- Te-substituted GaAs (F-43m, As-site dopant fraction 6.25%, dopant concentration 1.4×10²¹ cm⁻³), neutral dopants in a periodic supercell, undoped r2SCAN lattice parameters, without SOC: LAK on r2SCAN geometries (remark: not checked against measurements) number of free electrons donated by each dopant atom 1
- InGaZnO4 (R3m) with [Nb_Ga] = 7.7×10²⁰ cm⁻³ (6.25% of all Ga sites), non-SOC calculation, crystal with distinct Ga and Zn layers, ordered array of charge-neutral dopants, local symmetry Cs, undoped lattice constants from r2SCAN: r²SCAN (remark: not checked against measurements; another form is close in energy, and other methods may prefer it; one dopant per cell can't show mixed charge states) number of free electrons donated by each dopant atom 1
- P42/mnm SnO2 containing 5.7×10²⁰ F atoms/cm³ in place of 1.04% of the O atoms, neutral dopants in a periodic supercell, undoped r2SCAN lattice parameters, without SOC: LAK on r2SCAN geometries (remark: not checked against measurements) number of free electrons donated by each dopant atom 1
- arsenic-doped 3C-SiC (F-43m) with [As_Si] = 7.6×10²⁰ cm⁻³ (1.56% of that sublattice), neutral dopants in a periodic supercell, undoped r2SCAN lattice parameters, without SOC: HSE06 on r2SCAN geometries (remark: not checked against measurements) number of free electrons donated by each dopant atom 1, theoretical bandgap of the undoped material 2.223 eV
- β-Ga2O3:Sn (C2/m, [Sn] = 6.3×10²⁰ cm⁻³, on 1.67% of Ga sites), dopants: neutral and periodic, site neighbors: 6 O, lattice: undoped r2SCAN, site symmetry: m, SOC: off: LAK on r2SCAN geometries (remark: not checked against measurements) number of free electrons donated by each dopant atom 1
- arsenic-doped silicon (Fd-3m) with a substitutional dopant concentration of 9.2×10²⁰ cm⁻³ (1.85 at.%), neutral dopants in a periodic supercell, undoped r2SCAN lattice parameters, without SOC: r²SCAN (remark: not checked against measurements) number of free electrons donated by each dopant atom 1
- 4H-SiC (P63mc) at a substitutional N doping level of 7.6×10²⁰/cm³ (1.56% of C lattice sites), neutral dopants periodically arranged on quasi-cubic sites (4 Si neighbors, symmetry 3m), undoped lattice constants from r2SCAN, SOC omitted: r²SCAN (remark: not checked against measurements; another form is close in energy, and other methods may prefer it) number of free electrons donated by each dopant atom 1
- InGaZnO4 (R3m) with La on 25% of the Zn sites (3.1×10²¹ cm⁻³), crystal with Ga and Zn in separate layers, periodic array of neutral dopants, at the undoped r2SCAN lattice, no spin-orbit coupling: r²SCAN (remark: not checked against measurements) number of free electrons donated by each dopant atom 1
- 4H-SiC (P63mc) at a substitutional N doping level of 3.8×10²⁰/cm³ (0.781% of C lattice sites), periodic supercell, dopant charge state q = 0, h site next to 4 Si, undoped r2SCAN cell parameters, site point group 3m, SOC not included: r²SCAN (remark: not checked against measurements; another form is close in energy, and other methods may prefer it) number of free electrons donated by each dopant atom 1
- Br-substituted SnO2 (P42/mnm, O-site dopant fraction x = 2.08%, N_Br = 1.1×10²¹ cm⁻³), periodic array of neutral dopants, at the undoped r2SCAN lattice, site symmetry m, no spin-orbit coupling: r²SCAN (remark: not checked against measurements; another form is close in energy, and other methods may prefer it) number of free electrons donated by each dopant atom 1
- Bi-substituted Ge (Fd-3m, dopant site fraction 3.12%, dopant density 1.4×10²¹ cm⁻³), periodically repeated neutral dopants, lattice constants fixed at the undoped r2SCAN values, no SOC, L-point conduction band edge: HSE06 on r2SCAN geometries (remark: not checked against measurements) number of free electrons donated by each dopant atom 1
- In2O3 (Ia-3) with H on 2.08% of the O sites (9.5×10²⁰ cm⁻³), periodic array of neutral dopants, at the undoped r2SCAN lattice, no spin-orbit coupling: TASK on r2SCAN geometries (remark: not checked against measurements) number of free electrons donated by each dopant atom 1
- hafnium-doped R3m InGaZnO4 with a dopant concentration of 1.4×10²¹ cm⁻³ (11.1% of the indium sites), non-SOC calculation, crystal with distinct Ga and Zn layers, ordered array of charge-neutral dopants, local symmetry Cs, undoped lattice constants from r2SCAN: LAK on r2SCAN geometries (remark: not checked against measurements; another form is close in energy, and other methods may prefer it) number of free electrons donated by each dopant atom 1
- β-Ga2O3 (C2/m) with H on 2.78% of the O sites (1.6×10²¹ cm⁻³), periodic array of neutral dopants, site beside 3 Ga (1 of them tetrahedral), at the undoped r2SCAN lattice, site symmetry m, no spin-orbit coupling: TASK on r2SCAN geometries (remark: not checked against measurements; another form is close in energy, and other methods may prefer it) number of free electrons donated by each dopant atom 1
- Si3Ge (P-4m2) with Te on 2.08% of the Si sites (7.5×10²⁰ cm⁻³), ordered alloy, periodic array of neutral dopants, site beside 2 Si and 2 Ge, at the undoped r2SCAN lattice, site symmetry mm2, no spin-orbit coupling: LAK on r2SCAN geometries (remark: not checked against measurements; another form is close in energy, and other methods may prefer it) number of free electrons donated by each dopant atom 2
- Te-substituted InAs (F-43m, As-site dopant fraction 6.25%, dopant concentration 1.1×10²¹ cm⁻³), periodic impurity array (q = 0), undoped r2SCAN+rVV10 latt. params., w/o SOC: TASK on r2SCAN geometries (remark: not checked against measurements) number of free electrons donated by each dopant atom 1
- tin-doped R3m InGaZnO4 with a dopant concentration of 3.1×10²¹ cm⁻³ (25% of the gallium sites), crystalline, separate Ga and Zn layers, periodic dopants (q = 0), undoped r2SCAN cell, w/o SOC: LAK on r2SCAN geometries (remark: not checked against measurements) number of free electrons donated by each dopant atom 1
- heavily Ge-doped GaN (P6₃mc) at a doping level of 9.2×10²⁰ cm⁻³ (2.08% of Ga replaced), neutral dopants in a periodic supercell, undoped r2SCAN lattice parameters, without SOC: TASK on r2SCAN geometries (remark: not checked against measurements) number of free electrons donated by each dopant atom 1
- ZnO (space group P63mc) doped with 2.6×10²¹ cm⁻³ In (6.25% of the Zn sublattice), neutral dopants in a periodic supercell, undoped r2SCAN lattice parameters, without SOC: HSE06 on r2SCAN geometries (remark: not checked against measurements) number of free electrons donated by each dopant atom 1, theoretical bandgap of the undoped material 2.514 eV
- Bi-substituted 3C-SiC (F-43m) at a doping level of 1.8×10²¹ atoms/cm³ (3.7% of Si lattice positions), neutral dopants in a periodic supercell, undoped r2SCAN lattice parameters, without SOC: HSE06 on r2SCAN geometries (remark: not checked against measurements) number of free electrons donated by each dopant atom 1, theoretical bandgap of the undoped material 2.224 eV